First-principles data

Crystal & System & Method & Remark & Indium 3d core-level binding energy minus its mean value in the film without defects [eV] \\
\hline
amorphous InGaZnO4 of low density (4.75 g/cm³) & In atom (with a share of the trapped electrons; neighbours O at 2.14, 2.18, 2.29 and 2.54 Å; nearest metal In at 2.86 Å; 1.94 Å from the defect) at an O vacancy (charge 0; the missing O was bonded to 3 In; nearest metals In at 1.9 Å, In at 2.1 Å, In at 2.4 Å, Ga at 3.3 Å and Ga at 3.6 Å) & HSE06 ΔSCF on r2SCAN geometries & not checked against measurements; a learned potential made the glass & 0.29 \\